Q: What does r2SCAN, for one domain at 0 K give for CaLi2SiS4 (I-42m)?
A: The size of the longitudinal piezoelectric coefficient d along c is 0.0 pC/N.